DFT results

Crystal	Symmetry	System	Functional	Remark	Result
zinc blende gallium arsenide	F-43m	O_{As}-V_{As} associate, N↑ − N↓ equivalent to 0 μB at q = +2 and 1 μB at q = +1, higher-lying local minimum at q = +2	DD-r2SCAN	one charge is never the lowest (negative U); one vibration describes it poorly; such values missed their lab check	Huang Rhys factor (charge +2, from the geometry of charge +1) 49; effective phonon energy (charge +2, along the +2/+1 configuration coordinate) 11 meV; Huang Rhys factor (charge +1, from the geometry of charge +2) 47; effective phonon energy (charge +1, along the +2/+1 configuration coordinate) 9 meV; emission width at 0 K (electron capture at charge +2) 0.12 eV
beta-silicon nitride	P63/m	Mg_{Si}-Si_{N} associate, N site type: 3 × Si at mean 1.74 Å, spin polarization 0 μB at q = +3 and 1 μB at q = +2	r²SCAN	it has rearranged away from the named sites; one vibration describes it poorly; such values missed their lab check	Huang Rhys factor (charge +3, from the geometry of charge +2) 36; effective phonon energy (charge +3, along the +3/+2 configuration coordinate) 21 meV; Huang Rhys factor (charge +2, from the geometry of charge +3) 36; effective phonon energy (charge +2, along the +3/+2 configuration coordinate) 24 meV; emission width at 0 K (electron capture at charge +3) 0.44 eV; emission width at 0 K (hole capture at charge +2) 0.44 eV
β-Ga2O3	C2/m	Ti on Ga's site next to a vacancy of O, on the Ga site with 6 O neighbours at a mean 2.00 Å and the O site with 4 Ga neighbours at a mean 2.01 Å, net spin 1 μB at charge +2 and 0 μB at charge +1, in a metastable form at charge +1	HISS	one charge is never the lowest (negative U); it has rearranged away from the named sites; the pair isn't bound at some charges; one vibration describes it poorly; from an extrapolated curve; such values missed their lab check	Huang Rhys factor (charge +1, from the geometry of charge +2) 120
alpha-quartz silica	-	Al_{Si}-H_{i} associate, overall spin moment 0 μB when the defect charge is 0, 1 μB when it is -1	HISS	one charge is never the lowest (negative U); one vibration describes it poorly; from an extrapolated curve; such values missed their lab check	Huang Rhys factor (charge -1, from the geometry of charge 0) 100